First-principles data

crystal; symmetry; system; theory; remark; result
hexagonal La2O3; No. 164; N substitutional on O neighboring a Zr substitutional on La, charge +3, spin 1/2, on the O site with 4 La at a mean 2.39 Å, about C1 symmetry, nucleus: La with 7 O at 2.32 to 2.75 Å and 1 N at 3.26 Å, 3.26 Å from the atom with the most spin; PBEsol on HSE06 geometries; -; net spin on the atom (in its Voronoi cell) 0.009 electrons
GaP; -; Si substitutional on Ga neighboring a Ga vacancy defect, charge -1, spin 1/2, about C1 symmetry, nucleus: P with 4 Ga at 2.36 to 2.40 Å, 3.84 Å from the atom with the most spin; HSE06; -; "net spin on the atom (in its Voronoi cell) 0.043 electrons; net s spin on the atom (in its PAW sphere) 0.002 electrons; net p spin on the atom (in its PAW sphere) 0.026 electrons"
Si; -; substitutional S neighboring substitutional Te, charge +1, spin 1/2, about Cs symmetry, nucleus: Te with 3 Si at 2.56 to 2.57 Å, part of the defect, 4.04 Å from the atom with the most spin; r²SCAN on HSE06 geometries; "probably depends on the cell's size; sensitive to the k-mesh"; net spin on the atom (in its Voronoi cell) 0.011 electrons
4H-SiC; -; Be substitutional on Si neighboring a F substitutional on C, 4H polytype, charge 0, spin 1/2, on the hexagonal site of Si and the quasi-cubic site of C, about C1 symmetry, nucleus: Si with 4 C at 1.88 to 1.89 Å, 2.91 Å from the atom with the most spin; r²SCAN on HSE06 geometries; this charge is never the stable one; net spin on the atom (in its Voronoi cell) 0.023 electrons